Simulation summary

Crystal	Space group	Case	Theory	Remark	Result
[Ce(C5H7O2)(H2O)7]²⁺ dissolved in water	-	tricapped trigonal prismatic, doublet, ligand bound by 2 carbonyl O; ligand, in any protonation state: acetylacetonate	B3LYP-D4/C-PCM with no outer waters	-	shortest bond length from Ce to the ligand's carbonyl O 2.409 Å; longest bond length from Ce to the ligand's carbonyl O 2.445 Å; min. Ce–water bond length 2.615 Å; longest Ce–O(H2O) bond 2.657 Å
V_O–2H complex near the a-SiO2/a-InGaZnO4 interface in model 2	-	within non-crystalline SiO2, 0.4 Å from interface no. 1	DFT-r2SCAN	one site in one model; the passivant doesn't stay bonded at the defect; includes a wider rearrangement of the stack; an unsure charge correction; its depth differs with its charge; the same calculation in HSE06 missed its lab check	Et − Ev (+4/+2), a-InGaZnO4 0.74 eV
α-quartz SiO2	P3221	Cu on Si's site, in its lowest form at each charge	DFT-HSE06	the supercell may bias an open shell's anisotropy; not checked against measurements	change in charged-state formation energy at EF = VBM, q = -1, hydrostatic ΔV/V = -1.5% 24 meV; change in charged-state formation energy at EF = VBM, q = -1, hydrostatic ΔV/V = +1.5% -24 meV; formation energy at -2% (001) biaxial strain relative to the unstrained crystal, charge state -1, Fermi level at the valence band maximum 94 meV; formation energy at +2% (001) biaxial strain relative to the unstrained crystal, charge state -1, Fermi level at the valence band maximum -114 meV; formation energy at -1% strain under [100] uniaxial stress relative to the unstrained crystal, charge state -1, energetically most favourable orientation, Fermi level at the valence band maximum 6 meV; formation energy at +1% strain under [100] uniaxial stress relative to the unstrained crystal, charge state -1, energetically most favourable orientation, Fermi level at the valence band maximum -49 meV
elementary step NH3* → NH2* + H* over Ru(0001) in the presence of 1.3 adsorbed PhEt molecules per nm²	-	1.59 nm² cell, PhEt: ethylbenzene	r2SCAN+rVV10//rev-vdW-DF2	not checked against measurements	reaction energy relative to isolated adsorbed species, without coadsorbate interactions -0.21 eV
beta-Ga2O3	-	interstitial C (C_i), charge +2, atom: O with 1 C at 1.31 Å and 1 Ga at 1.99 Å, 1.3 Å from the defect	HSE06 ΔSCF on r2SCAN geometries	such values missed their lab check	O 1s XPS chemical shift vs. the equivalent site in the defect-free crystal 3.25 eV; O 1s binding energy minus its site-averaged value in the defect-free lattice 3.01 eV
bixbyite Sc2O3	-	N–H complex (N_O–H_i), charge 0, C1 symmetry, local vibrational mode: the highest of 2, mainly a stretch of N-H	DFT-r2SCAN	-	harmonic wavenumber ν̃ 3316 cm^-1; ω_harm (defect H → D) 2421 cm^-1; ν̃_harm (¹⁴N → ¹⁵N at the defect's N) 3309 cm^-1
NiSi	Pnma	free-standing 0.67 nm thick (010) film, 4 atomic layers, 300 K, current along [100]	RPBE on rescaled r2SCAN geometries	not checked against measurements	ballistic conductance normalised to width 5.71 G₀/nm; G_ballistic/A 0.652 ×10¹⁵ S/m²; bulk-normalized ballistic conductance per area 1.02; σ/σ_bulk (same constant τ) 0.636
Co(0001) with 1.2×10¹⁴ cm⁻² Cl adsorbed on the terrace	-	etch step *CoCl2 + *Cl → CoCl3(g) (the Co is an adatom, and takes Cl from the terrace), in-plane supercell area: 0.84 nm2	RPBE//r2SCAN+rVV10	not checked against measurements	reaction energy with the products still adsorbed 0.33 eV
the gas-phase reaction HfI4 + HOSiH2OSiH2OH → Hf(OSiH2OSiH2OH)I3 + HI	-	path: proton relay through the neighboring OH; second reactant: a molecular model of a pair of neighbouring silanols; surface modeled: silica	ωB97M-V//ωB97X-D3(BJ)	not checked against measurements; the direct proton transfer may be lower	relative enthalpy ΔH of the singlet TS in step 1 of 2 at 298 K (separated reactants as zero) -30.7 kJ/mol
step Al(CH3)* + H* ⟶ CH4* + Al* on the mixed Al/Co-terminated CoAl(110) slab	-	-	r2SCAN+rVV10//rev-vdW-DF2	this method puts whole depositions too far uphill; the slab's lower magnetic state isn't used	reaction energy relative to isolated adsorbed species, without coadsorbate interactions 1.19 eV
loss of F⁻ from gaseous BFI2⁻ to give BI2	-	-	ωB97M-V//ωB97X-D3(BJ)	not checked against measurements	0 K dissociation energy 4.47 eV
gaseous AlCl(NH3)⁻	-	doublet, in loosely held pieces, anion of: amminechloroaluminium	ωB97X-D3(BJ)	the ion is at best metastable	Al–Cl interatomic distance 2.296 Å; Al–N interatomic distance 3.326 Å
complex formation in water (C7H4O3²⁻ + [In(H2O)6]³⁺ ⇌ [In(C7H5O3)(OH)(H2O)4]⁺ + H2O)	-	ligand, in any protonation state: salicylate	ωB97M-V/SMD//B3LYP-D4 with no outer waters	this method missed its lab check; the method's mean absolute error on like measurements is 8.1 log units	common logarithm of the equilibrium binding constant at 25 °C 29.7; standard reaction free energy ΔG° at 25 °C -169.7 kJ/mol
O interstitial in a TiN(001)/amorphous ZrO2/TiN(001) stack with 5.2 additional O per nm²	-	1.7 Å from the outermost atomic plane of the electrode at interface 2, 8.6×10¹³ cm⁻²	LAK	one site in one model; includes a wider rearrangement of the stack; only its sign was checked against measurements	electron Schottky barrier shift (positive if the effective work function rises) 0.19 eV
GaP	-	As at the Ga position (As_Ga), each chemical potential set to the energy per atom of the pure element	DFT-HSE06	not checked against measurements	formation energy with the Fermi level at midgap 2.96 eV; equilibrium charge state for a mid-gap Fermi level 1 e; defect formation energy ΔHD,q (q = +2, EF = EV) 1.11 eV; defect formation energy ΔHD,q (q = +1, EF = EV) 1.83 eV; defect formation energy ΔHD,q (q = 0, EF = EV) 2.96 eV; defect formation energy ΔHD,q (q = -1, EF = EV) 5.12 eV
gas-phase reaction Ru(tmm)(CO)3 → Ru(tmm)(CO)2 + CO	-	tmm: trimethylenemethane	a collision-limit estimate on r2SCAN-D4//PBE0-D3(BJ) with Lindemann falloff	not checked against measurements	log₁₀ kub (s⁻¹), upper bound at T = 300 °C and p(N2) = 100 Pa 0.2
AlH3(N(CH3)3) adsorbed on Al/Sc-terminated Al3Sc(111) precovered with 16.4 Al per nm²	-	1.16 nm² cell	RPBE//rev-vdW-DF2	the same calculation in rev-vdW-DF2 missed its lab check on clean surfaces; the surface itself rearranges; an adsorbed state may be short-lived; it may split as it lands	adsorption energy penalty vs. the clean surface (positive = weaker binding) 0.21 eV
Ga/F co-substituted polar orthorhombic ZrO2, Ga at 3.12% of the cation sublattice and F at 1.56% of the anion sublattice	-	σ = 0, Zr31GaO63F SQS (one configuration), monodomain, direction 1 = longest axis, direction 3 = +P defined from the fluorite structure	DFT (LDA)	not checked against measurements	piezoelectric stress constant e33 -1.82 C m⁻²; piezoelectric stress constant e31 -1.43 C m⁻²; piezoelectric stress constant e32 -1.76 C m⁻²; piezoelectric stress constant e15 -0.28 C m⁻²; piezoelectric stress constant e24 0.77 C m⁻²
Σ3 [1-10](112) symmetric tilt grain boundary in RuAl of CsCl type, doped with C on an interstitial site	-	solute coverage of one atom per 0.87 nm²	DFT-r2SCAN	not checked against measurements; the host has moments that may be an artifact	segregation energy at the most stable site, relative to an interstitial site in bulk RuAl (negative = favourable) -1.39 eV
a-Zr2Al2O7	-	reaction Al-O + H2O → Al-OH + H-O of one molecule with one Al-O bond, one representative 2.08 Å bond forming angles of 91°, 94° and 109° at O, with 5 O ligands on the attacked Al and 2 Al and 2 Zr on the leaving O	transition-state theory on r2SCAN+rVV10	not checked against measurements; a learned potential made the glass; other bonds change too; no tunnelling or back reaction	decadic logarithm of the kinetic prefactor in s⁻¹ with the zero-point vibrational term at 25 °C 14.1; decadic logarithm of the kinetic prefactor in s⁻¹ with the zero-point vibrational term at 400 °C 13.7; decadic logarithm of the kinetic prefactor in s⁻¹ with the zero-point vibrational term at 900 °C 13.7
ZrO2 with the monoclinic P21/c structure, Yb acceptors on 12.5% of the cation sublattice, O-site vacancies (3.12%) providing charge compensation	-	zero stress, one Zr28Yb4O62 special quasirandom structure (SQS)	DFT-PBEsol	not checked against measurements	shortest cell edge in the pseudocubic setting 5.168 Å; middle pseudocubic lattice parameter 5.227 Å; longest pseudocubic axis 5.306 Å
gaseous ZnH(hmds)	-	name: (bis(trimethylsilyl)amido)hydridozinc	ωB97X-D3(BJ)	-	zero point energy (ZPE) 6.438 eV
4H-SiC	P63mc	C on Si's site next to a vacancy of Si, 4H polytype, charge -3, spin 1/2, on the hexagonal site of Si and the quasi-cubic site of Si, about Cs symmetry, nucleus: C with 3 Si at 1.77 to 1.78 Å, 3.42 Å from the atom with the most spin, mean of 2 alike	r2SCAN on HSE06 geometries	-	site spin magnetisation (Voronoi-cell integration) 0.035 electrons
Si(100)-2×1:H, with a single H on every dimer atom	-	reaction GeCl4 → GeCl3* + Cl* (opening one of the surface's Si-Si bonds), 1.18 nm² periodic slab model	rev-vdW-DF2//r2SCAN+rVV10	not checked against measurements	ΔEr for forming the adsorbed products from the non-interacting reactants -0.90 eV